low-cristobalite SiO2(101) (single-silanol coverage: 4.9 nm⁻²), band of the Hf-O stretch of OH bonded to Hf (mixed with the bend of OH bonded to Hf; the lower in wavenumber of 2 such; one mode per cell) at the reacting site before the step Hf-O-H* + SiMe3(NMe2) → Hf-O-SiMe3* + HNMe2 (earlier: HfCl4 binds at O-H and loses Cl as HCl, then H2O replaces the grafted group's Cl with OH, releasing HCl (three times)), 1.6 nm² supercell / rev-vdW-DF2 (remark: such values missed their lab check in r2SCAN+rVV10; less sure, as it couples to atoms that were held) / harmonic vibrational frequency: 610 cm-1
NH2/NH-terminated β-Si3N4(0001) (6.0 NH2 nm⁻², 6.0 NH nm⁻²), band of the antisymmetric N-H stretch of NH2 bonded to Hf (the lower in wavenumber of 2 such; one mode per cell) at the reacting site after the step N-HfCl2(NH2)* + NH3 → N-HfCl(NH2)2* + HCl (earlier: HfCl4 binds at N-H and loses Cl as HCl, then NH3 replaces the grafted group's Cl with NH2, releasing HCl), 1.5 nm² supercell / r2SCAN+rVV10 (remark: such values missed their lab check in r2SCAN+rVV10; the product may have lower forms) / harmonic vibrational frequency: 3501 cm-1 / anharmonic frequency (Morse estimate): 3343 cm-1 / harmonic frequency with H replaced by D: 2574 cm-1
amorphous InGaZnO4 with 6.9 OH per nm², band of the C-H stretch of CH bonded to two C and O (one mode per cell) at the reacting site after the step O-AlMe(OiPr)* + H2O → O-Al(OH)(OiPr)* + CH4 (earlier: AlMe2(OiPr) monomer binds at O-H and loses Me as CH4), 1.2 nm² cell / rev-vdW-DF2 (remark: such values missed their lab check in r2SCAN+rVV10; one small patch, and a learned potential made the glass; the product may have lower forms) / harmonic vibrational frequency: 2946 cm-1
Si(111) slab with H atoms on the remaining surface sites, band of the Si-Si stretch of SiH3 bonded to Si (mixed with the motion of the slab's own bonds; 2 modes per cell) at the reacting site after the step Si2H6(g) → SiH3* + SiH3* (at two neighbouring top atoms (bare Si and bare Si)), 1.2 nm² supercell / GGA-PBEsol (remark: the product may have lower forms) / mean harmonic wavenumber weighted by IR intensity: 445 cm-1
HfSiO4 (space group I4_1/amd, no. 141), complex formed by a lanthanum dopant on a hafnium site and a nitrogen dopant on an oxygen site, charge 0, Cs symmetry, local vibrational mode: the only one, mainly a stretch of Si-N, in a phonon gap / HSE06 at r2SCAN's lattice (remark: its lab check passed, but had no case like this) / harmonic frequency: 814 cm-1
Ge(100)-(2×1):H with one H bonded to each Ge of every dimer, loss peak (mostly the Ge-H stretch of GeH bonded to three Ge) in the infrared difference spectrum (after less before, reacting groups only, field normal to the surface, 20 cm-1 line width) of the step Ge-H* + Hf(NEtMe)4 → Ge-NEtMe* + HfH(NEtMe)3, 1.3 nm² supercell / r2SCAN+rVV10 (remark: the product may have lower forms) / harmonic vibrational frequency: 2057 cm-1
HfO2 (space group Pca21), F on O's site next to interstitial H, charge -2, at a 3-fold site of O, C1 symmetry, local vibrational mode: the 3rd highest of 3 / r2SCAN meta-GGA / harmonic frequency: 870 cm-1 / ω_harm (96-site cell, 1 k-point): 878 cm-1
2H-AlN, complex formed by a silicon dopant on an aluminum site and a zirconium dopant on an aluminum site, charge 0, C1 symmetry, local vibrational mode: the only one, mainly a stretch of N-Si / r2SCAN meta-GGA (remark: may lie within the host's longitudinal optical band) / harmonic frequency: 931 cm-1 / harmonic frequency with the defect's ²⁸Si replaced by ³⁰Si: 925 cm-1 / harmonic LVM frequency for ¹⁵N instead of ¹⁴N at one nitrogen located 1.70 Å from the defect silicon: 911 cm-1
hexagonal GaN, complex formed by a boron dopant on a gallium site and a gallium vacancy defect, charge -2, C1 symmetry, local vibrational mode: the 4th highest of 5 found about its light atoms, in a phonon gap / r2SCAN meta-GGA (remark: its lab check passed, but had no case like this; the defect has a further local mode, which wasn't calculated) / harmonic frequency: 445 cm-1 / ω_harm (defect B: ¹¹B → ¹⁰B): 449 cm-1
clean Ru(0001) surface, band of the rock of NH2 bonded to two Ru (2 modes per cell) at the reacting site after the step N2H4 → NH2* + NH2* (N2H4 dissociates at its N-N bond), 1.0 nm² supercell / GGA-PBEsol (remark: such values missed their lab check in r2SCAN+rVV10; the product may have lower forms) / mean harmonic wavenumber weighted by IR intensity: 618 cm-1